Calculated properties

Ba2GaHO14P4 (P-1) by r²SCAN → hole mass 14° off the bc-plane normal 2.9 m_e, hole mass 9° off [1−11] 5.3 m_e, hole mass 7° off [011] 18 m_e
lithium orthotantalate (P2/c) by r²SCAN → hole mass 4° off the bc-plane normal 1.4 m_e, effective mass of holes at 4° to the c-axis 4.2 m_e, hole effective mass along b 8.8 m_e
Cu2MnSe2SnTe2 (C2) by r²SCAN+rVV10 → hole effective mass mh* at 11° from [100] 0.29 m_e, hole effective mass along b 0.74 m_e, effective hole mass along a direction tilted 11° from the normal to the a–b plane 3.5 m_e
Li2O4PdRb2 (C2/m) by r²SCAN → hole effective mass mh* at 17° from [100] 3.1 m_e, effective hole mass along a direction tilted 17° from the normal to the a–b plane 8.0 m_e, hole effective mass along b 12 m_e
Rb3VO3S (R3c) by r²SCAN+rVV10 → valence-band hole effective mass within the ab plane 17 m_e, hole effective mass along c 38 m_e
Cl6Ga2Zn (C2/c) by r²SCAN+rVV10 → hole effective mass mh* at 4° from [100] 1.3 m_e, hole effective mass along b 3.2 m_e, effective hole mass along a direction tilted 4° from the normal to the a–b plane 9.4 m_e
Dy3SbO3 (C2/m) by r²SCAN → hole effective mass along b 0.11 m_e, hole mass 7° off [101] 2.3 m_e, hole effective mass along [10−1] 6.5 m_e
C16H15Cl2NO2S (P-1) by r²SCAN+rVV10 → hole mass 24° off [111] 39 m_e